DFT results

At the MACE-MPA-0 (machine-learned potential) level, Zr5Se5O3 (Cm) shows a formation energy per atom of -1.95 eV/atom.
At the GGA-PBEsol level, CMo3P (Cmcm) shows a formation energy per atom of -0.34 eV/atom.
According to PET-MAD-S 1.6 (machine-learned potential), Ba5P3 (P63/mcm) has a formation energy per atom of -1.17 eV/atom.
According to HSE, CuFrLi2Na2P2 (C2/m) has a formation energy per atom of -0.42 eV/atom.
At the MACE-MPA-0 (machine-learned potential) level, AlCo8Ir4TaTi2 (Fmm2) shows a formation energy per atom of -0.38 eV/atom.
According to HSE, Cu2Pd5Sb (I4/mmm) (remark: doubtful: it includes the strain energy of another functional's geometry) has a formation energy per atom of -0.41 eV/atom.
According to r²SCAN, MgO5TiZr (Cmc21) has a formation energy per atom of -3.37 eV/atom.
According to r²SCAN+SOC, C4MoNb2W (P3m1) (remark: doubtful: it includes the strain energy of another functional's geometry) has a formation energy per atom of -0.22 eV/atom.
At the r²SCAN+rVV10 level, Ni2AuIn2 (P4/mbm) (remark: doubtful: it includes the strain energy of another functional's geometry) shows a formation energy per atom of -0.14 eV/atom.
At the MS0 level, lead(IV) oxide (PbO2) (Pnma) (remark: doubtful: it includes the strain energy of another functional's geometry) shows a formation energy per atom of -0.81 eV/atom. When PbO2 (plattnerite, P42/mnm) is measured, the formation enthalpy is -277.4 kJ/mol (298.15 K).
At the r²SCAN+D3(BJ) level, an atomically thin sheet of PdTaTe5 (Cmcm) (thickness 1 layer) shows a formation energy per atom of -0.25 eV/atom.
According to HSE, SrRhGa3 (I4mm) (remark: doubtful: it includes the strain energy of another functional's geometry) has a formation energy per atom of -0.61 eV/atom.
According to HSE, C7Ta5TiW (R3m) has a formation energy per atom of -0.65 eV/atom.
At the OFR2 level, Cu3NiPtSc3 (P-62c) (remark: doubtful: it includes the strain energy of another functional's geometry) shows a formation energy per atom of -0.46 eV/atom.
According to GGA-PBEsol, GaS4Se4Ta4 (F-43m) has a formation energy per atom of -0.94 eV/atom.
According to r²SCAN, Hf2RuSi2 (P4/mbm) has a formation energy per atom of -0.93 eV/atom.